DFT results

Q: What does DFT-HSE06 give for the S–Bi complex (S_Si–Bi_Si) in Si (silicon) (charge 0, spin 1/2, about Cs symmetry, nucleus: Si with 4 Si at 2.36 to 2.37 Å, 5.87 Å from the atom with the most spin, mean of 2 alike) (remark: probably depends on the cell's size; the isotropic part lacks core polarization)?
A: The ²⁹Si A-tensor principal component of least magnitude is -19.9 MHz, the ²⁹Si principal hyperfine coupling constant (intermediate in magnitude) is -20.2 MHz and the largest-magnitude principal value of the ²⁹Si hyperfine tensor is -21.5 MHz.

Task: estimate the DFT-HSE06 result for the Si–N complex (Si_C–N_C) in 4H-silicon carbide in P6₃mc, no. 186 (4H polytype, charge 0, spin 1/2, on the hexagonal site of C and the quasi-cubic site of C, about Cs symmetry, nucleus: Si with 2 C at 1.87 Å, 1 N at 1.91 Å and 1 Si at 2.17 Å, with the most spin) (remark: this charge is never the stable one; the isotropic part lacks core polarization).
Answer: ²⁹Si A-tensor principal component of least magnitude -92.9 MHz, ²⁹Si principal hyperfine coupling constant (intermediate in magnitude) -94.3 MHz and largest-magnitude principal value of the ²⁹Si hyperfine tensor -142 MHz

Q: What does DFT-HSE06 give for a substitutional Ag impurity at the Si site (Ag_Si) in zinc-blende SiGe in F4̄3m, no. 216 (an ordered alloy, charge 0, spin 1/2, about Cs symmetry, nucleus: Si with 4 Ge at 2.36 to 2.40 Å, 4.78 Å from the atom with the most spin) (remark: not the lowest state that a search found; not HSE06's ground state; may be spin-contaminated; sensitive to the k-mesh; rough, as it's sensitive to the k-mesh; the isotropic part lacks core polarization)?
A: The ²⁹Si A-tensor principal component of least magnitude is 12.1 MHz, the ²⁹Si principal hyperfine coupling constant (intermediate in magnitude) is 12.5 MHz and the largest-magnitude principal value of the ²⁹Si hyperfine tensor is 21.5 MHz.

Q: What does DFT-HSE06 give for the P–Mg complex (P_Si–Mg_Si) in beta-silicon nitride (charge +1, spin 1, about C1 symmetry, nucleus: Si with 4 N at 1.72 to 1.74 Å, 3.54 Å from the atom with the most spin) (remark: the isotropic part lacks core polarization)?
A: The ²⁹Si A-tensor principal component of least magnitude is 15.5 MHz, the ²⁹Si principal hyperfine coupling constant (intermediate in magnitude) is 15.7 MHz and the largest-magnitude principal value of the ²⁹Si hyperfine tensor is 16.0 MHz.

Q: What does DFT-HSE06 give for a substitutional Sc impurity at the Hf site (Sc_Hf) in HfSiO₄ (hafnium silicate) in I4₁/amd, no. 141 (charge +1, spin 1, about C1 symmetry, nucleus: Si with 4 O at 1.60 to 1.71 Å, 1.71 Å from the atom with the most spin) (remark: a lower, rearranged state exists; the isotropic part lacks core polarization)?
A: The ²⁹Si A-tensor principal component of least magnitude is 12.9 MHz, the ²⁹Si principal hyperfine coupling constant (intermediate in magnitude) is 13.7 MHz and the largest-magnitude principal value of the ²⁹Si hyperfine tensor is 14.9 MHz.